DFT results

AcMn2Ge2 (actinium manganese germanide) in I4/mmm
functional: r²SCAN
maximum local magnetic moment: 3.76 μ_B
volume magnetization μ_0M: 0.00 T
Fermi-level spin polarization magnitude: 0.0 %
magnetic energy difference ΔE = E_other − E_FM (lowest-energy other order): -131 meV per magnetic atom